First-principles data

When Y17Zr2N21 [P4/mmm, No. 123] is calculated with DFT (r2SCAN), the ΔEf is -1.8 eV atom⁻¹.